Calculated properties

r2SCAN+SOC gives CrRh(110) in No. 123 (11.1 Å slab) a D(E) averaged from about 0.2 eV below to about 0.2 eV above EF of 1.035 states/eV per atom, a maximum local spin moment of 3.731 μB and a largest single-atom μ_orb (magnitude) of 0.062 μB.